First-principles data

| Formula | Symmetry | System | Method | Surface energy γ [J/m2] |
|---|---|---|---|---|
| manganese aluminum chloride (MnAlCl6) | C2, monoclinic | (110) surface plane | r2SCAN+rVV10 | 0.23 |
| magnesium vanadium nitride (Mg2VN3) | Cmc2_1, orthorhombic | (100) surface plane | r2SCAN+rVV10 | 1.53 |
| Cu2Ga2TeSe3 | C2, monoclinic | (101) surface plane | r2SCAN | 0.43 |
| Ca-In compound Ca2In | Pnma, orthorhombic | (210) surface plane | PBEsol | 0.67 |
| sodium lead sulfide (Na2Pb2S3) | R-3m, rhombohedral | (01-15) surface plane | r2SCAN+rVV10 | 0.37 |
| yttrium rhodium oxide (YRhO3) | Pnma, orthorhombic | (110) surface plane | PBEsol | 1.89 |
| Cs2SnGe3O9 | P6_3/m, hexagonal | (10-10) surface plane | r2SCAN | 0.97 |
| NdNiGa | Pnma | (201) surface, no spin | r2SCAN | 1.21 |
| Gd4CCl5 | C2/m, monoclinic | (401) surface plane | r2SCAN | 0.28 |
| hafnium selenide (Hf2Se3) | Cc, monoclinic | (31-1) surface plane | r2SCAN+rVV10 | 0.92 |
| yttrium palladium aluminum oxide (Y16PdAl15O48) | P-1, triclinic | (011) surface plane | r2SCAN | 1.63 |
| filled skutterudite LaRu4As12 | Im-3, cubic | (100) surface plane | r2SCAN | 1.12 |